Calculated properties

pristine Ti(0001), ordered monolayer of the phosphonic acid C18H39O3P (R-PO(OH)2 → RPO3H* + ½ H2, R = octadecyl), 1-molecule cell, 3.37 molecules/nm² | r²SCAN+rVV10 on rev-vdW-DF2 geometries (remark: not checked against measurements; r2SCAN+rVV10's magnetism here may be an artefact; a packing with broken molecules is lower, so the layer may not last; without spin, though the layer may be magnetic) | monolayer formation energy per molecule from the uncoated substrate and the vapor (negative values favorable) -5.60 eV
bare AlN(10-10), ordered monolayer of the carboxylic acid C12H24O2 (R-COOH → RCOO* + H*, R = undecyl, H* on a surface anion), 4.32 molecules per nm², 2 per cell | r²SCAN+rVV10 on rev-vdW-DF2 geometries (remark: not checked against measurements) | monolayer formation energy per molecule from the uncoated substrate and the vapor (negative values favorable) -4.98 eV
pristine Rh(111), ordered monolayer of the phosphonic acid C6H6F9O3P (R-PO(OH)2 → RPO3H* + ½ H2, R = 1H,1H,2H,2H-perfluorohexyl), 1-molecule cell, 2.3 molecules/nm² | r²SCAN+rVV10 on rev-vdW-DF2 geometries (remark: not checked against measurements) | monolayer formation energy per molecule from the uncoated substrate and the vapor (negative values favorable) -1.88 eV | Φ_bare 5.25 eV
4H-SiC(0001), with one OH on each top Si atom, ordered monolayer of the aminosilane C15H36N2Si (O-H* + R-SiMe2(NMe2) → O-SiMe2R* + HNMe2, R = 11-aminoundecyl), 1-molecule cell, 3.05 molecules/nm² | optB88-vdW on rev-vdW-DF2 geometries (remark: not checked against measurements; on the hexagonally stacked one of this polytype's two terraces) | monolayer formation energy per molecule from the uncoated substrate and the vapor (negative values favorable) -1.48 eV
Si(110):H (1 H per topmost Si), ordered monolayer of the alkene C20H40 (Si-H* + R-CH=CH2 → Si-CH2CH2R*, R = octadecyl), 2-molecule cell, 4.79 molecules/nm² | r²SCAN+rVV10 on rev-vdW-DF2 geometries (remark: not checked against measurements) | monolayer formation energy per molecule from the uncoated substrate and the vapor (negative values favorable) -2.91 eV
bare tetragonal SrTiO3(001), TiO2-ended, ordered monolayer of the thiol C10H5F17S (R-SH → RS* + H*, R = 1H,1H,2H,2H-perfluorodecyl, H* on a surface anion), 1.65 molecules per nm², 1 per cell | optB88-vdW on rev-vdW-DF2 geometries (remark: not checked against measurements) | monolayer formation energy per molecule from the uncoated substrate and the vapor (negative values favorable) -2.65 eV
clean RuAl(110) surface, ordered monolayer of the carboxylic acid C12H22O2 (R-COOH → RCOO* + ½ H2, R = undec-10-enyl), 2-molecule cell, 3.19 molecules/nm² | optB88-vdW on rev-vdW-DF2 geometries (remark: not checked against measurements; r2SCAN+rVV10's magnetism here may be an artefact) | monolayer formation energy per molecule from the uncoated substrate and the vapor (negative values favorable) -2.47 eV
pristine W(110), ordered monolayer of the carboxylic acid C7H5F9O2 (R-COOH → RCOO* + ½ H2, R = 1H,1H,2H,2H-perfluorohexyl), 1-molecule cell, 3.54 molecules/nm² | r²SCAN+rVV10 on rev-vdW-DF2 geometries (remark: not checked against measurements; a carboxylate has bent over, and binds through its carbon too) | monolayer formation energy per molecule from the uncoated substrate and the vapor (negative values favorable) -2.90 eV
pristine Ru(0001), ordered monolayer of the carboxylic acid C19H38O2 (R-COOH → RCOO* + ½ H2, R = octadecyl), 1-molecule cell, 3.97 molecules/nm² | optB88-vdW on rev-vdW-DF2 geometries (remark: not checked against measurements) | monolayer formation energy per molecule from the uncoated substrate and the vapor (negative values favorable) -3.48 eV
uncoated rutile-phase SnO₂(110), ordered monolayer of the phosphonic acid C12H11O3P (R-PO(OH)2 → RPO3H* + H*, R = biphenyl-4-yl, H* on a surface anion), 2-molecule cell, 3.11 molecules/nm² | r²SCAN+rVV10 on rev-vdW-DF2 geometries (remark: not checked against measurements; sensitive to the slab's thickness; a proton has passed between the heads, so the equation gives their average form) | monolayer formation energy per molecule from the uncoated substrate and the vapor (negative values favorable) -4.30 eV
pristine α-Al₂O₃(11̄02), ordered monolayer of the thiol C10H5F17S (R-SH → RS* + H*, R = 1H,1H,2H,2H-perfluorodecyl, H* on a surface anion), 3-molecule cell, 3.08 molecules/nm² | BEEF-vdW on rev-vdW-DF2 geometries (remark: not checked against measurements) | monolayer formation energy per molecule from the uncoated substrate and the vapor (negative values favorable) -1.76 eV
bare tetragonal W2N(001), of the β-Mo2N type, ordered monolayer of the thiol C10H5F17S (R-SH → RS* + ½ H2, R = 1H,1H,2H,2H-perfluorodecyl), 3.64 molecules per nm², 2 per cell | r²SCAN+rVV10 on rev-vdW-DF2 geometries (remark: not checked against measurements; the uncoated surface has a lower, rebuilt form) | monolayer formation energy per molecule from the uncoated substrate and the vapor (negative values favorable) -3.20 eV
bare CoSi2(111), ending in a Si-Co-Si trilayer, ordered monolayer of the amine C8H19N (R-NH2 → RNH2*, R = octyl), 2-molecule cell, 5.47 molecules/nm² | r²SCAN+rVV10 on rev-vdW-DF2 geometries (remark: not checked against measurements; not every molecule is bonded to the surface) | monolayer formation energy per molecule from the uncoated substrate and the vapor (negative values favorable) -1.07 eV
uncoated beta-Mo₂N(001), ordered monolayer of the carboxylic acid C19H38O2 (R-COOH → RCOO* + ½ H2, R = octadecyl), 2-molecule cell, 3.69 molecules/nm² | rev-vdW-DF2 (remark: not checked against measurements; r2SCAN+rVV10's magnetism here may be an artefact; the uncoated surface has a lower, rebuilt form) | monolayer formation energy per molecule from the uncoated substrate and the vapor (negative values favorable) -3.78 eV | reaction energy per unit area relative to the uncoated surface and gas-phase molecules (negative = favorable) -13.9 eV/nm²
clean MgO(100) surface, ordered monolayer of the sulfonic acid C8H18O3S (R-SO3H → RSO3* + H*, R = octyl, H* on a surface anion), 2-molecule cell, 4.55 molecules/nm² | BEEF-vdW on rev-vdW-DF2 geometries (remark: not checked against measurements) | monolayer formation energy per molecule from the uncoated substrate and the vapor (negative values favorable) -2.10 eV
pristine Pt(111), ordered monolayer of the thiol C12H23F3S (R-SH → RS* + ½ H2, R = 12,12,12-trifluorododecyl), 2-molecule cell, 4.28 molecules/nm² | r²SCAN+rVV10 on rev-vdW-DF2 geometries (remark: not checked against measurements) | monolayer formation energy per molecule from the uncoated substrate and the vapor (negative values favorable) -2.73 eV | Φ_bare 5.84 eV
pristine Al(111), ordered monolayer of the thiol C8H18S (R-SH → RS* + ½ H2, R = octyl), 1-molecule cell, 4.84 molecules/nm² | BEEF-vdW on rev-vdW-DF2 geometries (remark: not checked against measurements; a thicker slab binds a little more weakly) | monolayer formation energy per molecule from the uncoated substrate and the vapor (negative values favorable) -1.39 eV
H-terminated diamond(111), with one H on each top C atom, ordered monolayer of the alkene C6H12 (C-H* + R-CH=CH2 → C-CH2CH2R*, R = butyl), 2-molecule cell, 5.21 molecules/nm² | rev-vdW-DF2 (remark: not checked against measurements) | monolayer formation energy per molecule from the uncoated substrate and the vapor (negative values favorable) -0.63 eV | reaction energy per unit area relative to the uncoated surface and gas-phase molecules (negative = favorable) -3.3 eV/nm²
clean GaN(101̄0) surface, ordered monolayer of the carboxylic acid C13H23F3O2 (R-COOH → RCOO* + H*, R = 12,12,12-trifluorododecyl, H* on a surface anion), 2-molecule cell, 2.43 molecules/nm² | BEEF-vdW on rev-vdW-DF2 geometries (remark: not checked against measurements) | monolayer formation energy per molecule from the uncoated substrate and the vapor (negative values favorable) -3.94 eV
pristine Co(0001), ordered monolayer of the sulfonic acid C10H5F17O3S (R-SO3H → RSO3* + ½ H2, R = 1H,1H,2H,2H-perfluorodecyl), 1-molecule cell, 2.72 molecules/nm² | r²SCAN+rVV10 on rev-vdW-DF2 geometries (remark: not checked against measurements) | monolayer formation energy per molecule from the uncoated substrate and the vapor (negative values favorable) -2.30 eV | Φ_bare 5.11 eV
bare θ-TaN(0001), ending in Ta, ordered monolayer of the carboxylic acid C13H26O2 (R-COOH → RCOO* + ½ H2, R = dodecyl), 4.48 molecules per nm², 1 per cell | optB88-vdW on rev-vdW-DF2 geometries (remark: not checked against measurements; the uncoated surface has a lower, rebuilt form; a carboxylate has bent over, and binds through its carbon too) | monolayer formation energy per molecule from the uncoated substrate and the vapor (negative values favorable) -4.51 eV
uncoated rutile-phase GeO₂(110), ordered monolayer of the amine C6H7N (R-NH2 → RNH2*, R = phenyl), 3-molecule cell, 4.2 molecules/nm² | r²SCAN+rVV10 on rev-vdW-DF2 geometries (remark: not checked against measurements; sensitive to the slab's thickness; not every molecule is bonded to the surface) | monolayer formation energy per molecule from the uncoated substrate and the vapor (negative values favorable) -1.66 eV
pristine Nb(110), ordered monolayer of the thiol C4H10S (R-SH → RS* + ½ H2, R = butyl), 1-molecule cell, 4.34 molecules/nm² | r²SCAN+rVV10 on rev-vdW-DF2 geometries (remark: not checked against measurements) | monolayer formation energy per molecule from the uncoated substrate and the vapor (negative values favorable) -3.25 eV | Φ_bare 4.67 eV
pristine Pd(111), ordered monolayer of the amine C8H19N (R-NH2 → RNH2*, R = octyl), 1-molecule cell, 3.81 molecules/nm² | optB88-vdW on rev-vdW-DF2 geometries (remark: not checked against measurements; r2SCAN+rVV10's magnetism here may be an artefact) | monolayer formation energy per molecule from the uncoated substrate and the vapor (negative values favorable) -1.85 eV
bare Ir(111), ordered monolayer of the phosphonic acid C11H23O3P (R-PO(OH)2 → RPO3H* + ½ H2, R = undec-10-enyl), 4.49 molecules per nm², 2 per cell | rev-vdW-DF2 (remark: not checked against measurements; a thicker slab probably binds a little more strongly) | monolayer formation energy per molecule from the uncoated substrate and the vapor (negative values favorable) -2.06 eV | reaction energy per unit area relative to the uncoated surface and gas-phase molecules (negative = favorable) -9.3 eV/nm²
bare Au(111), ordered monolayer of the thiol C6H5F9S (R-SH → RS* + ½ H2, R = 1H,1H,2H,2H-perfluorohexyl), 3.43 molecules per nm², 1 per cell | optB88-vdW on rev-vdW-DF2 geometries (remark: not checked against measurements; without the metal adatoms that real thiolates bind; without the herringbone reconstruction) | monolayer formation energy per molecule from the uncoated substrate and the vapor (negative values favorable) -1.25 eV
pristine m-ZrO₂(001), ordered monolayer of the thiol C6H6S (R-SH → RS* + H*, R = phenyl, H* on a surface anion), 1-molecule cell, 3.73 molecules/nm² | optB88-vdW on rev-vdW-DF2 geometries (remark: not checked against measurements; the surface may rebuild to a lower form) | monolayer formation energy per molecule from the uncoated substrate and the vapor (negative values favorable) -1.74 eV
bare WC(0001), ending in W, ordered monolayer of the amine C8H19N (R-NH2 → RNH2*, R = octyl), 4.55 molecules per nm², 1 per cell | rev-vdW-DF2 (remark: not checked against measurements) | monolayer formation energy per molecule from the uncoated substrate and the vapor (negative values favorable) -1.73 eV | reaction energy per unit area relative to the uncoated surface and gas-phase molecules (negative = favorable) -7.9 eV/nm² | Φ_bare 5.12 eV
bare Cu(100), ordered monolayer of the phosphonic acid C12H24F3O3P (R-PO(OH)2 → RPO3H* + ½ H2, R = 12,12,12-trifluorododecyl), 3.94 molecules per nm², 1 per cell | BEEF-vdW on rev-vdW-DF2 geometries (remark: not checked against measurements) | monolayer formation energy per molecule from the uncoated substrate and the vapor (negative values favorable) -2.05 eV | Φ_bare 4.73 eV
uncoated beta-Ga₂O₃(010), ordered monolayer of the alcohol C18H38O (R-OH → RO* + H*, R = octadecyl, H* on a surface anion), 3-molecule cell, 4.37 molecules/nm² | r²SCAN+rVV10 on rev-vdW-DF2 geometries (remark: not checked against measurements; the uncoated surface has a lower, rebuilt form) | monolayer formation energy per molecule from the uncoated substrate and the vapor (negative values favorable) -3.41 eV
clean NiAl(110) surface, ordered monolayer of the alkyne C20H38 (R-C≡CH → RCC* + ½ H2, R = octadecyl), 1-molecule cell, 4.33 molecules/nm² | BEEF-vdW on rev-vdW-DF2 geometries (remark: not checked against measurements) | monolayer formation energy per molecule from the uncoated substrate and the vapor (negative values favorable) -2.14 eV | Φ_bare 4.93 eV
pristine Ag(111), ordered monolayer of the carboxylic acid C12H24O2 (R-COOH → RCOO* + ½ H2, R = undecyl), 2-molecule cell, 5.56 molecules/nm² | optB88-vdW on rev-vdW-DF2 geometries (remark: not checked against measurements) | monolayer formation energy per molecule from the uncoated substrate and the vapor (negative values favorable) -1.65 eV